DFT results

Task: estimate the PBEsol + non-self-consistent spin-orbit coupling on rescaled r2SCAN geometries result for a freestanding 0.21 nm (11-20) film of Pd2Al3 (P-3m1) (1 monolayer).
Answer: electronic density of states at the Fermi energy, N(EF) 0.643 states/(eV atom)

Task: estimate the BEEF-vdW on rev-vdW-DF2 geometries result for an ordered monolayer of the thiol C8H18S (R-SH → RS* + ½ H2, R = octyl) on adsorbate-free Pd(111) surface (packing density 4.36 molecules/nm², 2 per supercell) (remark: this kind of calculation missed its lab check; r2SCAN+rVV10's magnetism here may be an artefact; such changes were mostly too negative).
Answer: change in work function after coating (Δφ) -1.48 eV